Simulation summary

a freestanding (111)-oriented monoclinic HfO2 (P21/c) thin film with a thickness of 10 cation layers (without adsorbed species) was studied in one-shot HSE06 on r2SCAN+rVV10 orbitals and geometries (remark: not checked against measurements; the k-mesh can miss a band edge), where its ionisation energy (mean of both faces) equals 7.93 eV, its electron affinity (mean of both faces) equals 2.33 eV and its calculated band gap (counting any surface states) equals 5.60 eV.

a free-standing (011) film of 8 cation layers cut from polar orthorhombic (Pca21) Hf0.5Zr0.5O2 (polar axis c, Hf and Zr in alternate planes, with 5 H2O taken up on each face per 37 Å² cell) was studied in one-shot HSE06 on r2SCAN+rVV10 orbitals and geometries (remark: not checked against measurements; some molecules are loosely bound and turn easily; sensitive to the arrangement of H; the k-mesh can miss a band edge), where its ionisation energy (polarization's positive face) equals 5.09 eV, its ionisation energy (polarization's negative face) equals 7.85 eV, its electron affinity (polarization's positive face) equals 0.69 eV, its electron affinity (polarization's negative face) equals 3.45 eV and its calculated band gap (counting any surface states) equals 4.40 eV.

a free-standing (111) film of 4 cation layers cut from polar orthorhombic (Pca21) ZrO2 (polar axis c, with 1 × (F⁻ added on the positive face and O replaced by F on the negative face) per 46 Å² cell) was studied in r2SCAN+rVV10 (remark: not checked against measurements; the k-mesh can miss a band edge), where its ionisation energy (polarization's positive face) equals 7.33 eV, its ionisation energy (polarization's negative face) equals 7.02 eV, its electron affinity (polarization's positive face) equals 3.07 eV, its electron affinity (polarization's negative face) equals 2.76 eV and its calculated band gap (counting any surface states) equals 4.26 eV.